With LDA, we obtain for Ca2HfZrSb2P2 (P2/m, #10) (remark: doubtful: it includes the strain energy of another functional's geometry) an energy of mixing from Ca2HfZrSb4 and Ca2HfZrP4 in the P2/m structure of 112.1 meV/atom.